First-principles data

crystal	symmetry	method	elastic tensor component C13 [GPa]	elastic tensor component C33 [GPa]	elastic tensor component C44 [GPa]	Poisson's ratio (Hill)	aggregate compressional wave velocity VP [km s⁻¹]	isotropic aggregate VS [km s⁻¹]
O6SnTeZn	P312, no. 149	GGA-PBEsol	70.22	156.0	33.33	0.339	5.515	2.724